monoclinic C$_6$H$_9$NO$_6$ (Cc) was studied in r2SCAN+rVV10 shifted to the HSE06 gap, where its RI (long-wavelength limit) equals 1.60, its high-frequency dielectric constant equals 2.57, its n(589 nm) equals 1.62, its optical anisotropy Δn in the long-wavelength limit equals 0.070, its birefringence at 589 nm equals 0.073 and its constringence equals 66.